{"formula": "amorphous multicomponent oxide with In, Ga and Zn cations in a mole ratio of 1:3:6", "case": "Zn atom (neighbours O at 1.95, 1.98 and 2.12 Å; H at 1.57 Å; nearest metal Zn at 2.58 Å; 1.57 Å from the defect) at interstitial H (charge -1; as H on metal; nearest metals Zn at 1.6 Å, Zn at 1.8 Å, Zn at 2.6 Å, Ga at 2.9 Å and Ga at 3.4 Å)", "xc": "HSE06 on r²SCAN geometries", "remark": "such values missed their lab check; a learned potential made the glass; usually not the lowest form at this charge; includes a lasting rearrangement of the glass", "⁶⁷Zn quadrupolar coupling constant C_Q [MHz]": -25.8, "electric field gradient asymmetry parameter": 0.78}